DFT results

At the GGA-PBEsol level, hexagonal Mg2Ni shows a density of states within about 0.4 eV of the Fermi level of 0.501 states/eV per atom.
According to GGA-PBE, the (11-20) surface of AlInN2 [#160] (film thickness 9.9 Å) has a calculated smallest direct gap of 1.036 eV. As measured, Al0.5In0.5N (alloy, wurtzite, P63mc) has an optical gap of 2.56 eV (film, sputtered on sapphire, degenerate n-type 10^20-10^21 cm-3, Burstein-Moss shifted).
According to GGA-PBEsol, the (001) surface of monoclinic cobalt diarsenide (film thickness 10.6 Å) has a surface energy of 1.21 J/m².
At the GGA-PBEsol level, the (001) surface of CrB-type strontium monosilicide (film thickness 8.1 Å) shows a density of states within about 0.2 eV of the Fermi level of 0.655 states/eV per atom.
At the PBE0@PBE level, the (110) surface of tetragonal SiS2 [I-42d] (9.5 Å film) shows a calculated band gap of 4.16 eV.
According to PBE+D4, a sheet of GaInTe2 [#186] (3 ML) (remark: doubtful) has an ionization potential of 4.67 eV.
At the GGA-PBEsol level, zinc at the gold position (site 2 of 2) in Au3Cu3Sn2 [#38] (8.33% Zn-doped) shows a density of states within about 0.4 eV of the Fermi level of 0.288 states/eV per atom.
At the GGA-PBEsol level, lead at the scandium position in O3-NaO2Sc (1 in every 7 substituted) shows a net spin moment of the cell of 0.996 μB and a largest spin moment on one atom of 0.220 μB.
At the PET-OMat-S (machine-learned potential) level, the (100) surface of GaPb2Sn2 [P2/c] (6.1 Å film) shows a surface energy of 0.26 J/m².
According to GGA-PBEsol, anatase iridium oxide has an energy of formation of -0.58 eV per atom. In the lab, IrO2 (P42/mnm) shows a formation enthalpy of -241.5 kJ/mol (298 K).
At the PET-OMAD-S (machine-learned potential) level, Ge3N8Si2Sn [#166] shows a bulk modulus of 240 GPa.
At the PBEsol+D3(BJ) level, a sheet of 2H-tin disulfide [#164] (2 ML) shows an ionization potential of 6.73 eV. As measured, SnS2 (P-3m1) has an ionisation energy of 6.44 eV (single crystal, 300 K, slight surface contamination, possible band bending, XPS).